First-principles data

BiCoSnO5 (space group C2/c); HSE06; calculated least direct gap: 2.72 eV; calculated band gap with spin-orbit coupling: 2.67 eV